Calculations on trigonal Ga1 N1 O1 Zn1 (P3m1, no. 156) with HSE06 yield a complexity factor of the electrons in HSE06 of 1, an electron mass in HSE06, in the lightest direction of 0.21 mₑ, an electron mass in HSE06, in the heaviest direction of 0.24 mₑ, an assured complexity factor of the electrons in HSE06 of 1, an assured density-of-states mass of the electrons in HSE06 of 0.22 mₑ and a least vertical distance from the electrons' band to the next, near its edge, in HSE06, up to 5 eV of 3.62 eV.

With HSE06, we obtain for trigonal Ge1 Mg3 Te1 (P3m1, no. 156) a complexity factor of the electrons in HSE06 of 2.8, an electron mass in HSE06, in the lightest direction of 0.23 mₑ, an electron mass in HSE06, in the heaviest direction of 0.32 mₑ, a least vertical distance from the electrons' band to the next, near its edge, in HSE06 of 0.77 eV, an assured complexity factor of the electrons in HSE06 of 2 and an assured density-of-states mass of the electrons in HSE06 of 0.47 mₑ.

Calculations on ZnInNS (Pmn21) with HSE06 yield a complexity factor of the electrons in HSE06 of 0.9, an electron mass in HSE06, in the lightest direction of 0.14 mₑ, an electron mass in HSE06, in the heaviest direction of 0.16 mₑ, a least vertical distance from the electrons' band to the next, near its edge, in HSE06 of 2.34 eV, an assured complexity factor of the electrons in HSE06 of 0.9 and an assured density-of-states mass of the electrons in HSE06 of 0.14 mₑ.

With HSE06, we obtain for monoclinic In3 Li2 Na1 S3 Se3 (Cm, no. 8) a complexity factor of the electrons in HSE06 of 3.2, an electron mass in HSE06, in the lightest direction of 0.35 mₑ, an electron mass in HSE06, in the heaviest direction of 0.54 mₑ, a least vertical distance from the electrons' band to the next, near its edge, in HSE06 of 1.16 eV, an assured complexity factor of the electrons in HSE06 of 1.1 and an assured density-of-states mass of the electrons in HSE06 of 0.43 mₑ.

Calculations on orthorhombic Cd3 S1 Te2 (Cmc2₁, no. 36) with HSE06 yield a complexity factor of the electrons in HSE06 of 0.9, an electron mass in HSE06, in the lightest direction of 0.11 mₑ, an electron mass in HSE06, in the heaviest direction of 0.13 mₑ, a least vertical distance from the electrons' band to the next, near its edge, in HSE06 of 0.97 eV, an assured complexity factor of the electrons in HSE06 of 0.9 and an assured density-of-states mass of the electrons in HSE06 of 0.12 mₑ.

Calculations on rhombohedral ordered Ga₀.₂Al₀.₈As (R3m, no. 160) with HSE06 yield a complexity factor of the electrons in HSE06 of 4, an electron mass in HSE06, in the lightest direction of 0.27 mₑ, an electron mass in HSE06, in the heaviest direction of 0.31 mₑ, a least vertical distance from the electrons' band to the next, near its edge, in HSE06 of 0.36 eV, an assured complexity factor of the electrons in HSE06 of 4 and an assured density-of-states mass of the electrons in HSE06 of 0.75 mₑ.

With HSE06, we obtain for rhombohedral Li4 Mg1 P3 Y1 (R3m, no. 160) a complexity factor of the electrons in HSE06 of 4.6, an electron mass in HSE06, in the lightest direction of 0.40 mₑ, an electron mass in HSE06, in the heaviest direction of 0.70 mₑ, a least vertical distance from the electrons' band to the next, near its edge, in HSE06 of 0.95 eV, an assured complexity factor of the electrons in HSE06 of 4.6 and an assured density-of-states mass of the electrons in HSE06 of 1.28 mₑ.

With HSE06, we obtain for rhombohedral Ca2 Hf1 N4 Sn1 (R3̄m, no. 166) a complexity factor of the electrons in HSE06 of 4.2, an electron mass in HSE06, in the lightest direction of 0.40 mₑ, an electron mass in HSE06, in the heaviest direction of 0.84 mₑ, a least vertical distance from the electrons' band to the next, near its edge, in HSE06 of 2.07 eV, an assured complexity factor of the electrons in HSE06 of 4.2 and an assured density-of-states mass of the electrons in HSE06 of 1.27 mₑ.

With HSE06, we obtain for orthorhombic Ge1 Ru1 S1 (Pmn2₁, no. 31) a complexity factor of the electrons in HSE06 of 1.3, an electron mass in HSE06, in the lightest direction of 0.43 mₑ, an electron mass in HSE06, in the heaviest direction of 1.97 mₑ, a least vertical distance from the electrons' band to the next, near its edge, in HSE06 of 0.46 eV, an assured complexity factor of the electrons in HSE06 of 1.3 and an assured density-of-states mass of the electrons in HSE06 of 0.86 mₑ.

Calculations on ScTeI (Pmmn) with HSE06 yield a complexity factor of the electrons in HSE06 of 3, an electron mass in HSE06, in the lightest direction of 0.69 mₑ, an electron mass in HSE06, in the heaviest direction of 1.75 mₑ, a least vertical distance from the electrons' band to the next, near its edge, in HSE06 of 0.00 eV, an assured complexity factor of the electrons in HSE06 of 1.3 and an assured density-of-states mass of the electrons in HSE06 of 0.79 mₑ.

With HSE06, we obtain for ZnBe2Te3 (P63mc) a complexity factor of the electrons in HSE06 of 13.7, an electron mass in HSE06, in the lightest direction of 0.37 mₑ, an electron mass in HSE06, in the heaviest direction of 1.09 mₑ, a least vertical distance from the electrons' band to the next, near its edge, in HSE06 of 0.00 eV, an assured complexity factor of the electrons in HSE06 of 13.7 and an assured density-of-states mass of the electrons in HSE06 of 2.69 mₑ.

With HSE06, we obtain for trigonal Hf1 S1 Se1 (P3m1, no. 156) a complexity factor of the electrons in HSE06 of 7, an electron mass in HSE06, in the lightest direction of 0.43 mₑ, an electron mass in HSE06, in the heaviest direction of 2.58 mₑ, a least vertical distance from the electrons' band to the next, near its edge, in HSE06 of 2.71 eV, an assured complexity factor of the electrons in HSE06 of 7 and an assured density-of-states mass of the electrons in HSE06 of 2.15 mₑ.